DFT results

Fr2PmAgBr6 (space group Fm-3m) by r2SCAN+rVV10 → electron density of states mass 0.92 m_e, effective density of conduction states at 300 K 2.2e+19 per cm³, distance to the next conduction band 0.02 eV, hole mass 0.78 m_e, hole density of states mass 6.7 m_e, effective density of valence states at 300 K 4.4e+20 per cm³
HgC12N6H8Br2 (space group P-1) by r2SCAN+rVV10 → electron density of states mass 5.0 m_e, effective density of conduction states at 300 K 2.8e+20 per cm³, distance to the next conduction band 0.37 eV, hole mass 2.1 m_e, hole density of states mass 3.6 m_e, effective density of valence states at 300 K 1.7e+20 per cm³
C11H16O5 (space group P-1) by r2SCAN+rVV10 → electron density of states mass 11 m_e, effective density of conduction states at 300 K 9.5e+20 per cm³, distance to the next conduction band 0.01 eV, hole mass 18 m_e, hole density of states mass 14 m_e, effective density of valence states at 300 K 1.3e+21 per cm³
InNa2K3Br6 (space group C2/m) by r2SCAN+rVV10 → electron density of states mass 1.1 m_e, effective density of conduction states at 300 K 2.7e+19 per cm³, distance to the next conduction band 0.56 eV, hole mass 4.4 m_e, hole density of states mass 6.8 m_e, effective density of valence states at 300 K 4.5e+20 per cm³